First-principles data

According to PET-MAD-S 1.6 (machine-learned potential), Ga2Al3P2As3 [R3m] has a G_VRH of 42.98 GPa, a Hill-averaged Young's modulus of 107.3 GPa, an elastic constant C11 of 136.2 GPa, an elastic constant C12 of 42.51 GPa, an elastic constant C13 of 33.98 GPa and an elastic constant C33 of 147.1 GPa.

According to MACE-MPA-0 (machine-learned potential), Ti2TaMo2 [No. 166] has a G_VRH of 66.50 GPa, a Hill-averaged Young's modulus of 178.6 GPa, an elastic constant C11 of 272.9 GPa, an elastic constant C12 of 141.0 GPa, an elastic constant C13 of 152.6 GPa and an elastic constant C33 of 267.3 GPa.

According to GGA-PBEsol, Ga4C3 [R-3m] has a G_VRH of 102.3 GPa, a Hill-averaged Young's modulus of 249.3 GPa, an elastic constant C11 of 323.2 GPa, an elastic constant C12 of 108.3 GPa and an elastic constant C13 of 55.88 GPa.

At the MACE-MPA-0 (machine-learned potential) level, Gd3GaO6 [No. 146] shows a G_VRH of 47.05 GPa, a Hill-averaged Young's modulus of 125.6 GPa, a highest phonon frequency at q = 0 for the cell used in the calculation of 568.6 cm^-1, a mixing energy relative to Ga2O3 and Gd2O3 in the R-3c structure of 60.69 meV per atom, a Poisson's ratio from the Hill-averaged bulk and shear moduli of 0.335 and a polycrystalline longitudinal elastic wave velocity vl of 4.992 km/s.

According to PET-OMat-S (machine-learned potential), MgSc2Se2Te2 [P1] has a G_VRH of 6.82 GPa, a Hill-averaged Young's modulus of 18.19 GPa, a Poisson's ratio from the Hill-averaged bulk and shear moduli of 0.333, a polycrystalline longitudinal elastic wave velocity vl of 2.718 km/s, a transverse elastic wave velocity in the polycrystal of 1.359 km/s and a Debye temperature derived from elastic moduli of 140.3 K.

At the PET-MAD-S 1.6+D3(BJ) (machine-learned potential) level, Zn6Se5O [P31m] shows a G_VRH of 30.47 GPa, a Hill-averaged Young's modulus of 80.29 GPa, a highest phonon frequency at q = 0 for the cell used in the calculation of 439.9 cm^-1, a mixing energy relative to ZnO and ZnSe in the P63mc structure of 54.17 meV per atom, a Poisson's ratio from the Hill-averaged bulk and shear moduli of 0.318 and a polycrystalline longitudinal elastic wave velocity vl of 4.545 km/s.

According to GGA-PBEsol, BaGa2As2 [No. 166] has a G_VRH of 35.12 GPa, a Hill-averaged Young's modulus of 86.35 GPa, an elastic constant C11 of 103.8 GPa, an elastic constant C12 of 23.03 GPa, an elastic constant C13 of 32.20 GPa and an elastic constant C33 of 96.37 GPa.

According to PET-OMat-S (machine-learned potential), CdPdAu6 [No. 139] has a G_VRH of 16.86 GPa, a Hill-averaged Young's modulus of 48.43 GPa, an elastic constant C11 of 141.7 GPa, an elastic constant C12 of 120.8 GPa, an elastic constant C13 of 118.9 GPa and an elastic constant C33 of 136.9 GPa.

At the PET-OMAD-S (machine-learned potential) level, ZrPd2Si2 [I4/mmm] shows a G_VRH of 59.61 GPa, a Hill-averaged Young's modulus of 159.9 GPa, an elastic constant C11 of 212.6 GPa, an elastic constant C12 of 133.0 GPa, an elastic constant C13 of 137.9 GPa and an elastic constant C33 of 278.0 GPa.

According to EAM (force field), WMo2Pt [No. 131] has a G_VRH of 114.6 GPa, a Hill-averaged Young's modulus of 302.6 GPa, an elastic constant C11 of 473.0 GPa, an elastic constant C12 of 181.1 GPa, an elastic constant C13 of 181.5 GPa and an elastic constant C33 of 500.0 GPa.

At the PET-OMAD-S (machine-learned potential) level, Cs2MgIBr3 [No. 71] shows a G_VRH of 7.01 GPa, a Hill-averaged Young's modulus of 18.34 GPa, a highest phonon frequency at q = 0 for the cell used in the calculation of 220.5 cm^-1, a mixing energy relative to Cs2MgBr4 and Cs2MgI4 in the I4/mmm structure of 26.38 meV per atom, a Poisson's ratio from the Hill-averaged bulk and shear moduli of 0.309 and a polycrystalline longitudinal elastic wave velocity vl of 2.501 km/s.

At the PET-OMAD-S (machine-learned potential) level, TiZrBi [No. 139] shows a G_VRH of 35.21 GPa, a Hill-averaged Young's modulus of 93.52 GPa, an elastic constant C11 of 114.9 GPa, an elastic constant C12 of 69.26 GPa, an elastic constant C13 of 70.40 GPa and an elastic constant C33 of 184.8 GPa.

At the PET-MAD-S 1.6 (machine-learned potential) level, ordered Cs0.5Na2.5Bi [No. 156] shows a G_VRH of 9.03 GPa, a Hill-averaged Young's modulus of 21.81 GPa, an elastic constant C11 of 34.04 GPa, an elastic constant C12 of 9.82 GPa, an elastic constant C13 of 3.37 GPa and an elastic constant C33 of 18.26 GPa.

At the MACE-MPA-0 (machine-learned potential) level, BeOsSi [I4mm] shows a G_VRH of 156.9 GPa, a Hill-averaged Young's modulus of 395.6 GPa, an elastic constant C11 of 450.2 GPa, an elastic constant C12 of 169.8 GPa, an elastic constant C13 of 165.7 GPa and an elastic constant C33 of 593.5 GPa.

According to PET-OMAD-S (machine-learned potential), gudmundite (FeSbS) has a G_VRH of 83.37 GPa, a Hill-averaged Young's modulus of 206.6 GPa, a Poisson's ratio from the Hill-averaged bulk and shear moduli of 0.239, a polycrystalline longitudinal elastic wave velocity vl of 5.785 km/s, a transverse elastic wave velocity in the polycrystal of 3.387 km/s and a Debye temperature derived from elastic moduli of 444.0 K.

According to GGA-PBEsol, ordered In0.6Ga0.2Al0.2As [No. 44] has a G_VRH of 30.99 GPa, a Hill-averaged Young's modulus of 79.46 GPa, a Poisson's ratio from the Hill-averaged bulk and shear moduli of 0.282, a theoretical Vickers hardness (Hv, empirical model) of 4.680 GPa, a polycrystalline longitudinal elastic wave velocity vl of 4.416 km/s and a transverse elastic wave velocity in the polycrystal of 2.433 km/s.

At the GGA-PBEsol level, Ba2H3Cl [No. 164] shows a G_VRH of 19.49 GPa, a Hill-averaged Young's modulus of 49.42 GPa, an elastic constant C11 of 72.88 GPa, an elastic constant C12 of 25.45 GPa and an elastic constant C13 of 20.92 GPa.

According to PET-OMAD-S (machine-learned potential), Ba3Pd3Zn3GaSi2 [No. 8] has a G_VRH of 19.22 GPa, a Hill-averaged Young's modulus of 51.52 GPa, a highest phonon frequency at q = 0 for the cell used in the calculation of 314.2 cm^-1, a mixing energy relative to BaPdZnGa and BaPdZnSi in the R3m structure of -0.680 meV per atom, a Poisson's ratio from the Hill-averaged bulk and shear moduli of 0.340 and a polycrystalline longitudinal elastic wave velocity vl of 3.549 km/s.

At the PET-MAD-S 1.6 (machine-learned potential) level, RaSrF2 [R-3m] shows a G_VRH of 18.96 GPa, a Hill-averaged Young's modulus of 48.88 GPa, an elastic constant C11 of 72.25 GPa, an elastic constant C12 of 28.79 GPa, an elastic constant C13 of 20.12 GPa and an elastic constant C33 of 66.31 GPa.

At the SevenNet-l3i5 (machine-learned potential) level, Dy2ScInO [P4/mmm] shows a G_VRH of 35.32 GPa, a Hill-averaged Young's modulus of 94.85 GPa, an elastic constant C11 of 135.3 GPa, an elastic constant C12 of 64.57 GPa, an elastic constant C13 of 89.99 GPa and an elastic constant C33 of 159.7 GPa.

At the GGA-PBEsol level, KCuAgBiCl6 [No. 146] shows a G_VRH of 3.98 GPa, a Hill-averaged Young's modulus of 10.87 GPa, a highest phonon frequency at q = 0 for the cell used in the calculation of 266.0 cm^-1, a Poisson's ratio from the Hill-averaged bulk and shear moduli of 0.366, a polycrystalline longitudinal elastic wave velocity vl of 2.274 km/s and a transverse elastic wave velocity in the polycrystal of 1.046 km/s.

According to MACE-MPA-0 (machine-learned potential), CuZn2WAs4 [No. 121] has a G_VRH of 12.51 GPa, a Hill-averaged Young's modulus of 35.31 GPa, an elastic constant C11 of 84.10 GPa, an elastic constant C12 of 63.13 GPa, an elastic constant C13 of 57.77 GPa and an elastic constant C33 of 74.27 GPa.

According to SevenNet-l3i5 (machine-learned potential), HfMo3Ga2C2 [No. 156] has a G_VRH of 59.69 GPa, a Hill-averaged Young's modulus of 159.8 GPa, an elastic constant C11 of 230.8 GPa, an elastic constant C12 of 110.2 GPa, an elastic constant C13 of 140.3 GPa and an elastic constant C33 of 244.1 GPa.

At the MACE-MPA-0 (machine-learned potential) level, Hf2Rh6C [No. 225] shows a G_VRH of 107.3 GPa, a Hill-averaged Young's modulus of 279.6 GPa, an elastic constant C11 of 356.7 GPa, an elastic constant C12 of 177.5 GPa, an elastic constant C44 of 121.0 GPa and a Poisson's ratio from the Hill-averaged bulk and shear moduli of 0.303.

According to PET-MAD-S 1.6 (machine-learned potential), Sr5BaO6 [C2/m] has a G_VRH of 54.88 GPa, a Hill-averaged Young's modulus of 136.4 GPa, a Poisson's ratio from the Hill-averaged bulk and shear moduli of 0.243, a polycrystalline longitudinal elastic wave velocity vl of 5.575 km/s, a transverse elastic wave velocity in the polycrystal of 3.248 km/s and a Debye temperature derived from elastic moduli of 410.4 K.

At the PET-OMat-S (machine-learned potential) level, Cr2FeCoAl8 [I4/mmm] (remark: not the ground state) shows a G_VRH of 69.98 GPa, a Hill-averaged Young's modulus of 177.8 GPa, an elastic constant C11 of 235.5 GPa, an elastic constant C12 of 65.96 GPa, an elastic constant C13 of 97.21 GPa and an elastic constant C33 of 173.9 GPa.

According to HSEsol, Rb4Li2BiSb [Amm2] has a G_VRH of 7.27 GPa, a Hill-averaged Young's modulus of 18.60 GPa, a highest phonon frequency at q = 0 for the cell used in the calculation of 434.6 cm^-1, a mixing energy relative to Rb2LiBi and Rb2LiSb in the Cmcm structure of 0.302 meV per atom, a Poisson's ratio from the Hill-averaged bulk and shear moduli of 0.279 and a polycrystalline longitudinal elastic wave velocity vl of 2.550 km/s.

At the GGA-PBEsol level, ordered Ba1.5Sr0.5HfSe3S [No. 5] shows a G_VRH of 13.02 GPa, a Hill-averaged Young's modulus of 34.36 GPa, a highest phonon frequency at q = 0 for the cell used in the calculation of 349.1 cm^-1, a mixing energy relative to Ba3SrHf2S8 and Ba3SrHf2Se8 in the C2 structure of -17.22 meV per atom, a Poisson's ratio from the Hill-averaged bulk and shear moduli of 0.320 and a polycrystalline longitudinal elastic wave velocity vl of 3.047 km/s.

At the r²SCAN level, NbNiCo4 [No. 216] (remark: doubtful) shows a G_VRH of 79.13 GPa, a Hill-averaged Young's modulus of 210.0 GPa, an elastic constant C11 of 293.0 GPa, an elastic constant C12 of 157.2 GPa, an elastic constant C44 of 87.63 GPa and a Poisson's ratio from the Hill-averaged bulk and shear moduli of 0.327.

At the Stillinger-Weber (force field) level, Cd3STeSe [No. 8] shows a G_VRH of 28.36 GPa, a Hill-averaged Young's modulus of 71.83 GPa, a highest phonon frequency at q = 0 for the cell used in the calculation of 349.9 cm^-1, a mixing energy relative to Cd3STe2 and Cd3SSe2 in the P3m1 structure of 4.760 meV per atom, a Poisson's ratio from the Hill-averaged bulk and shear moduli of 0.266 and a polycrystalline longitudinal elastic wave velocity vl of 4.000 km/s.

According to Stillinger-Weber (force field), Cd3Hg3Se5Te [P3m1] has a G_VRH of 22.34 GPa, a Hill-averaged Young's modulus of 58.29 GPa, an elastic constant C11 of 80.52 GPa, an elastic constant C12 of 33.97 GPa, an elastic constant C13 of 32.91 GPa and an elastic constant C33 of 87.40 GPa.

At the PET-OMAD-S (machine-learned potential) level, Cs2GeCl5I [No. 107] shows a G_VRH of 6.53 GPa, a Hill-averaged Young's modulus of 16.27 GPa, an elastic constant C11 of 20.66 GPa, an elastic constant C12 of 6.39 GPa, an elastic constant C13 of 7.46 GPa and an elastic constant C33 of 13.47 GPa.